First-principles data

We ran rev-vdW-DF2 on Rh(acac)(CO)2 adsorbed on Rh(111) (acac: acetylacetonate) and found that its ΔZPVE on adsorption is -0.07 eV, its net QTAIM charge on the adsorbate is -0.44 e, its adsorption-induced work function change at a coverage of one adsorbate per 1.57 nm² is -0.38 eV and its highest harmonic vibrational frequency of the adsorbate is 3044 cm⁻¹. We ran rev-vdW-DF2 on the reaction WO2F2* → WOF2* + O* on Si-terminated tetragonal WSi2(112) and found that its breaking W-O bond distance at the TS is 2.92 Å, its magnitude of the TS imaginary frequency with the slab atoms held fixed is 36 cm⁻¹, its q<sub>ads</sub>(TS), net Bader charge is -2.46 e and its ZPE(TS) − ZPE(reactant state) is -0.02 eV. We ran r²SCAN + spin-orbit coupling + Boltzmann transport with a constant mean free path on BaPtAs<sub>2</sub> (Cmcm) (structure optimized with r2SCAN, axes chosen so that b > a > c) (remark: the same calculation in r2SCAN missed its lab check; so anisotropic that a polycrystal's value can lie far from the mean) and found that its Hall carrier concentration n<sub>H</sub> at 295 K (from the magnitude of the mean R<sub>H</sub>) is 3.76 ×10²² cm⁻³ and its ratio of Hall mobility to mean free path (in nm) at 295 K is 0.687 cm²/Vs. We ran rev-vdW-DF2//r²SCAN+rVV10 on the reaction SiCl3CH3(g) → SiCl2CH3* + Cl* (dissociative adsorption; SiCl2CH3 goes to the C atom and Cl to the Si atom) at an atom of a step's edge and a top atom bonded to it (bare Si and bare C) on stepped (000-1) surface of 4H-SiC (bilayer step height), all other surface sites capped by H (cell cross-section 2.62 nm² parallel to the surface) (remark: r2SCAN+rVV10 missed its lab check on barriers) and found that its energy barrier measured from the adsorbed state is 0.18 eV, its transition-state energy relative to the separated reactants is -0.34 eV, its reverse barrier is 2.74 eV and its ΔE‡_overall, largest rise from any state to a subsequent one is 0.18 eV. We ran HSE06 on wurtzite GaN with Lu on 41.7% of the cation sites (stress-free, one quasi-random Ga28Lu20N48 cell) (remark: the same calculation in r2SCAN+rVV10 missed its lab check) and found that its basal-plane high-frequency permittivity ε<sub>∞</sub>,11, 3 ∥ c is 5.46 and its high-frequency dielectric constant parallel to the c axis is 5.58. We ran HSE06 + Boltzmann transport with a constant relaxation time on Au3In2 (P-3m1) (r2SCAN structure) (remark: the same calculation in r2SCAN missed its lab check on Hall coefficients for a constant mean free path; the lattice has imaginary phonons at 295 K in one or more functionals) and found that its ordinary R<sub>H</sub> (B ∥ a, B → 0, 295 K) is 1.08 ×10⁻¹⁰ m³/C, its weak-field ordinary Hall constant at 295 K for a c-axis field (positive if hole-like) is 1.18 ×10⁻¹⁰ m³/C and its orientationally averaged weak-field ordinary Hall coefficient at 295 K is 1.12 ×10⁻¹⁰ m³/C. We ran r2SCAN on O on N's site in a stack of amorphous Ta<sub>2</sub>O<sub>5</sub> between TiN(001) electrodes (at interface 1 in the electrode's terminating plane, bound to 1 Ta + 5 Ti, defect density 8.6×10¹³ per cm²) (remark: one site in one model) and found that its nearest-neighbor distance of the O atom, to Ta is 2.15 Å and its Bader partial charge of O is -1.44 e. We ran binary-encounter-Bethe (BEB) theory on Hartree-Fock orbitals with an ωB97M-V threshold on gaseous Te(SiH3)Cl (name: chloro(silyl)tellurium) (remark: not checked against measurements) and found that its electron collisional ionisation rate coefficient in a Maxwellian plasma with kT_e = 2 eV is 6.1e-16 m³/s, its electron collisional ionisation rate coefficient in a Maxwellian plasma with kT_e = 3 eV is 4.1e-15 m³/s, its electron collisional ionisation rate coefficient in a Maxwellian plasma with kT_e = 5 eV is 2.3e-14 m³/s and its electron collisional ionisation rate coefficient in a Maxwellian plasma with kT_e = 10 eV is 1e-13 m³/s. When the aqueous cleavage of the Si-O bond of Si(OH)2-O in the ring Si(OH)2O(SiH2O)4 (a cluster model of SiO2) by HF (extra explicit waters: 3, etchant: 1 M, mechanism: associative) is calculated with ωB97M-V/SMD//B3LYP-D4 (remark: this method missed its lab check), the electronic complexation energy (reactant complex minus separated reactants) is -38.4 kJ mol⁻¹, the electronic energy of the first transition state (Si–F bond formation with hydrogen transfer) with respect to the isolated reactants is -17.8 kJ mol⁻¹, the ΔE<sub>elec</sub> of the intermediate (adduct) vs. separated reactants is -39.7 kJ mol⁻¹, the electronic energy of TS2 (Si-O bond cleavage and H transfer) relative to the separated reactants is -17.6 kJ mol⁻¹ and the relative electronic energy of the product complex (separated reactants set to zero) is -54.6 kJ mol⁻¹. We ran r²SCAN with HSE06 band edges on a Pt<sub>i</sub> center in t-zirconia (growth conditions chosen to minimise the dopant's formation energy, Pt chemical potential 0 eV referenced to the element) (remark: a lower state may be missing; an unsure finite-size correction; not checked against measurements) and found that its E<sub>f</sub>(q = +5, E<sub>F</sub> = E<sub>VBM</sub>) is -6.50 eV, its E<sub>f</sub>(q = +4, E<sub>F</sub> = E<sub>VBM</sub>) is -5.26 eV and its E<sub>f</sub>(q = +3, E<sub>F</sub> = E<sub>VBM</sub>) is -2.43 eV. When an O atom (bonded to 1 In and 2 Ga at 1.84 to 2.10 Å) in amorphous In-Ga-O with In:Ga = 1:1 (quenched structure 4, no defects) is calculated with LAK on r²SCAN geometries (remark: such values missed their lab check; a learned potential made the glass), the ¹⁷O quadrupole coupling C_Q (eQV_zz/h) is 5.02 MHz. We ran B2GP-PLYP-D3(BJ)//ωB97X-D3(BJ) on the gas-phase DEA reaction e⁻ + TiH → Ti + H⁻ (remark: not checked against measurements; a ground state's spin is unsure) and found that its 0 K thermochemical limit for the reaction is 1.59 eV.